r2SCAN meta-GGA gives an In atom (with a share of the trapped electrons; neighbours O at 2.15, 2.20 and 2.22 Å; nearest metal In at 2.85 Å; 2.95 Å from the defect) at interstitial H (charge -1; as a hydroxyl; nearest metals Ga at 2.7 Å, In at 2.8 Å, In at 2.8 Å, Zn at 2.9 Å and In at 2.9 Å) in InGaZnO4 in the amorphous state (remark: a learned potential made the glass; it may ionize in a larger cell; metals trap two of the electrons, and in HSE06 such forms are almost never as stable as charge +1) an excess s-electron population in the atomic sphere over that of the same atom in the absence of the defect of 0.21.